formula & symmetry & system & theory & result & expt. \\
\hline
In3AlN4 & No. 6 & +1.5% biaxial strain parallel to (100) & r²SCAN & lattice constant a 5.497 Å; lattice constant b 3.471 Å; lattice constant c 6.061 Å; density 6.138 g/cm³; mean distance to the nearest neighbour 2.034 Å; shortest distance from N to its first shell of neighbours 1.886 Å & - \\
Co3Ag2Cu & No. 156 & -1.6% biaxial strain parallel to (0001) & PBE & lattice constant a 2.630 Å; lattice constant c 26.54 Å; density 9.532 g/cm³; mean distance to the nearest neighbour 2.537 Å; shortest distance from Ag to its first shell of neighbours 2.630 Å; longest distance from Ag to its first shell of neighbours 2.808 Å & - \\
Ca2LaMn3O7 & Pmmm & - & PBE+U & lattice constant a 3.749 Å; lattice constant b 4.084 Å; lattice constant c 11.77 Å & - \\
α-MnTe & No. 194 & - & PBE & lattice constant a 4.100 Å; lattice constant c 6.446 Å; density 6.462 g/cm³; mean distance to the nearest neighbour 2.863 Å; shortest distance from Mn to its first shell of neighbours 2.863 Å; longest distance from Mn to its first shell of neighbours 3.223 Å & a = 4.13 Å (NiAs type), density 6 g/cm³ (hexagonal, 298 K) \\